{"formula": "magnesium boride (Mg2B)", "sg": "P-3m1", "case": "(11-20) surface, 6.3 Å film", "xc": "DFT (PBEsol)", "electronic DOS in a window of about ±0.2 eV centered on the Fermi energy [states/eV per atom]": 0.394}
{"formula": "TaAsTe(001) slab", "sg": "Immm", "case": "19.3 Å film", "xc": "HSE06 hybrid DFT", "electronic DOS in a window of about ±0.2 eV centered on the Fermi energy [states/eV per atom]": 0.412}
{"formula": "intermetallic Ta4Ru3Al(110) slab", "sg": "P4/mmm", "case": "8.5 Å film", "xc": "r2SCAN meta-GGA", "remark": "doubtful", "electronic DOS in a window of about ±0.2 eV centered on the Fermi energy [states/eV per atom]": 0.494}
{"formula": "intermetallic Pd8Au3", "case": "thin (100)-oriented layer, about 8 Å thick ({510} on the underlying cubic axes)", "xc": "HSEsol", "electronic DOS in a window of about ±0.2 eV centered on the Fermi energy [states/eV per atom]": 0.699}
{"formula": "intermetallic VIr5(100) slab", "sg": "Cmmm", "case": "3.8 Å film", "xc": "r2SCAN meta-GGA", "electronic DOS in a window of about ±0.2 eV centered on the Fermi energy [states/eV per atom]": 1.504}
{"formula": "scandium sulfide (Sc5S2)", "sg": "C2/c", "case": "(100) surface, 14.5 Å film", "xc": "DFT (PBEsol)", "electronic DOS in a window of about ±0.2 eV centered on the Fermi energy [states/eV per atom]": 1.057}
{"formula": "FeSi-type PdAl(110) slab", "case": "6.9 Å film", "xc": "DFT (PBEsol)", "electronic DOS in a window of about ±0.2 eV centered on the Fermi energy [states/eV per atom]": 0.444}
{"formula": "UOSe (uranium oxyselenide)", "sg": "P4/nmm", "xc": "MS0", "remark": "doubtful", "electronic DOS in a window of about ±0.2 eV centered on the Fermi energy [states/eV per atom]": 2.173, "spin polarization P close to the Fermi level [%]": 99.73}
{"formula": "TaAu4", "sg": "I4/mmm", "xc": "DFT (PBEsol)", "electronic DOS in a window of about ±0.2 eV centered on the Fermi energy [states/eV per atom]": 0.427}
{"formula": "Y2PtAg", "sg": "P4/mmm", "case": "(110) surface, 9.9 Å film", "xc": "HSEsol", "remark": "doubtful", "electronic DOS in a window of about ±0.2 eV centered on the Fermi energy [states/eV per atom]": 0.601}
{"formula": "ordered Mg2PtIn0.5Al0.5", "sg": "P-6m2", "xc": "DFT (PBEsol)", "electronic DOS in a window of about ±0.2 eV centered on the Fermi energy [states/eV per atom]": 0.336, "Voigt–Reuss–Hill shear modulus [GPa]": 40.55, "isotropic Young's modulus in the Voigt–Reuss–Hill (VRH) scheme [GPa]": 106.2, "elastic stiffness coefficient c11 [GPa]": 166.4, "elastic stiffness coefficient c12 [GPa]": 97.26, "elastic stiffness coefficient c13 [GPa]": 45.96}
{"formula": "Zr3Ti2Ag", "sg": "P4/mmm", "case": "(110) surface, 8.7 Å film", "xc": "r2SCAN meta-GGA", "electronic DOS in a window of about ±0.2 eV centered on the Fermi energy [states/eV per atom]": 1.385}
{"formula": "intermetallic Sr6Rh2Ag(10-10) slab", "sg": "P-31m", "case": "12.7 Å film", "xc": "r2SCAN meta-GGA", "electronic DOS in a window of about ±0.2 eV centered on the Fermi energy [states/eV per atom]": 0.656}
{"formula": "Ta5Cu", "sg": "C2/m", "case": "(110) surface, 6.4 Å film", "xc": "HSE06 hybrid DFT", "electronic DOS in a window of about ±0.2 eV centered on the Fermi energy [states/eV per atom]": 0.731}
{"formula": "intermetallic HfRhPtIn(100) slab", "sg": "I-4m2", "case": "4.2 Å film", "xc": "DFT-LDA", "electronic DOS in a window of about ±0.2 eV centered on the Fermi energy [states/eV per atom]": 0.449}
{"formula": "intermetallic YTi2Co2(100) slab", "sg": "I4/mmm", "case": "8.2 Å film", "xc": "DFT-LDA", "electronic DOS in a window of about ±0.2 eV centered on the Fermi energy [states/eV per atom]": 1.204}
{"formula": "ZrAg5", "sg": "P4/mmm", "xc": "r2SCAN+SOC", "electronic DOS in a window of about ±0.2 eV centered on the Fermi energy [states/eV per atom]": 0.476}
{"formula": "intermetallic Sr3Cu2In4(110) slab", "sg": "C2/m", "case": "17.2 Å film", "xc": "HSE06 hybrid DFT", "remark": "doubtful: the cells may differ in a second way, such as a distortion that only some of them made, so their differences needn't come from the stated change", "electronic DOS in a window of about ±0.2 eV centered on the Fermi energy [states/eV per atom]": 0.521}
{"formula": "Mo2CSi", "sg": "P-6m2", "case": "(11-20) surface, 8.9 Å film", "xc": "DFT-LDA", "electronic DOS in a window of about ±0.2 eV centered on the Fermi energy [states/eV per atom]": 0.539}
{"formula": "Sc2GeSe", "sg": "R-3m", "xc": "BEEF-vdW", "electronic DOS in a window of about ±0.2 eV centered on the Fermi energy [states/eV per atom]": 0.221, "mean Fermi speed [10⁵ m/s]": 5.259}
{"formula": "intermetallic NiAgAl2", "sg": "P4/mmm", "xc": "DFT-LDA", "electronic DOS in a window of about ±0.2 eV centered on the Fermi energy [states/eV per atom]": 0.242, "mean Fermi speed [10⁵ m/s]": 9.491}
{"formula": "nickel tin arsenide (Ni2SnAs)", "sg": "Pmmn", "case": "(001) surface, 13.0 Å film", "xc": "r2SCAN meta-GGA", "electronic DOS in a window of about ±0.2 eV centered on the Fermi energy [states/eV per atom]": 0.569}
{"formula": "MgAg2Cu", "sg": "Fm-3m", "case": "(110) surface, 11.1 Å film", "xc": "HSE06 hybrid DFT", "electronic DOS in a window of about ±0.2 eV centered on the Fermi energy [states/eV per atom]": 0.273}
{"formula": "intermetallic YNiAu(001) slab", "sg": "P21/c", "case": "13.7 Å film", "xc": "DFT (PBEsol)", "electronic DOS in a window of about ±0.2 eV centered on the Fermi energy [states/eV per atom]": 0.673}
{"formula": "tantalum rhenium silicide (TaReSi)", "sg": "P-62m", "case": "(10-10) surface, 5.9 Å film", "xc": "MS1", "electronic DOS in a window of about ±0.2 eV centered on the Fermi energy [states/eV per atom]": 0.843}
{"formula": "Nb4C2SiGe", "sg": "P-6m2", "case": "(11-20) surface, 4.8 Å film", "xc": "DFT (PBEsol)", "electronic DOS in a window of about ±0.2 eV centered on the Fermi energy [states/eV per atom]": 0.435}
{"formula": "Ag2SbTe2Se(110) slab", "sg": "Cmc21", "case": "12.4 Å film", "xc": "r2SCAN meta-GGA", "electronic DOS in a window of about ±0.2 eV centered on the Fermi energy [states/eV per atom]": 0.449}
{"formula": "molybdenum cobalt nickel silicide (MoCoNi2Si5)", "sg": "Imm2", "case": "(010) surface, 3.8 Å film", "xc": "r2SCAN meta-GGA", "electronic DOS in a window of about ±0.2 eV centered on the Fermi energy [states/eV per atom]": 0.699}
{"formula": "intermetallic BaZn", "sg": "P63/mmc", "xc": "HSE06 hybrid DFT", "electronic DOS in a window of about ±0.2 eV centered on the Fermi energy [states/eV per atom]": 0.646}
{"formula": "Mg5MnPt6", "sg": "Immm", "case": "(001) surface, 6.2 Å film", "xc": "r2SCAN meta-GGA", "remark": "doubtful", "electronic DOS in a window of about ±0.2 eV centered on the Fermi energy [states/eV per atom]": 0.438}
{"formula": "intermetallic Sc2Pd2Sn(100) slab", "sg": "P4/mbm", "case": "3.7 Å film", "xc": "r2SCAN+SOC", "electronic DOS in a window of about ±0.2 eV centered on the Fermi energy [states/eV per atom]": 0.436}
{"formula": "InAl2C", "sg": "P63/mmc", "xc": "DFT-LDA", "electronic DOS in a window of about ±0.2 eV centered on the Fermi energy [states/eV per atom]": 0.144}